Computed values

LDA gives Mg2ScGa3O8 (space group Cm) (remark: doubtful) a hole effective mass (harmonic mean over directions) of 1.089 m_e.
LDA gives trigonal scandium indium gallium oxide (ScInGa₂O₆) (space group P-3m1, no. 164) (+1.5% [0001]/[1-100] shear strain) a hole effective mass (harmonic mean over directions) of 2.076 m_e.
Experiment gives unstrained SiC (3C, F-43m) a hole mass of 0.45 m_e. PBE predicts that 3C-SiC (space group F-43m) (-1.5% biaxial strain in the (111) plane) has a hole effective mass (harmonic mean over directions) of 0.509 m_e, an E_strain of 9.025 meV atom⁻¹ and a mean in-plane stress σ∥ (positive = tensile) of -9.197 GPa.
PBEsol gives orthorhombic magnesium tin oxide (MgSn₂O₅) (space group Cmcm, no. 63) (remark: doubtful) a hole effective mass (harmonic mean over directions) of 1.701 m_e.
PBE predicts that monoclinic GeSi₃O₈ (space group C2/m, no. 12) (+1% equibiaxial strain in (001), other strain components zero) has a hole effective mass (harmonic mean over directions) of 1.327 m_e.
PBE+D3(BJ) gives trigonal hafnium tin selenide (HfSnSe₄) (space group P-3m1, no. 164) (+1.6% equibiaxial strain in (0001), other strain components zero) a hole effective mass (harmonic mean over directions) of 0.484 m_e, an E_strain of 5.182 meV atom⁻¹ and a mean in-plane stress σ∥ (positive = tensile) of 2.063 GPa.
PBEsol gives monoclinic GeSi₂N₄ (space group Pm, no. 6) (6 GPa) a hole effective mass (harmonic mean over directions) of 1.138 m_e.
PW91 predicts that rock-salt MgSe (space group Fm-3m) has a hole effective mass (harmonic mean over directions) of 0.353 m_e.
PBE gives defect chalcopyrite ZnGa₂Se₄ (+2% equibiaxial strain in (001), other strain components zero) a hole effective mass (harmonic mean over directions) of 0.311 m_e.
GFN1-xTB (tight binding) gives orthorhombic zirconium titanium oxide (ZrTi₃O₈) (space group C222, no. 21) ((100)-plane biaxial strain: +1.2%) (remark: doubtful) a hole effective mass (harmonic mean over directions) of 3.565 m_e.
PBE gives Mg2GeSiN4 (space group P21) a hole effective mass (harmonic mean over directions) of 1.614 m_e.
PBE gives orthorhombic yttrium scandium aluminum nitride (YScAl₂N₄) (space group Pmm2, no. 25) ((100)-plane biaxial strain: -1.5%) a hole effective mass (harmonic mean over directions) of 0.471 m_e, an E_strain of 7.463 meV atom⁻¹ and a mean in-plane stress σ∥ (positive = tensile) of -7.277 GPa.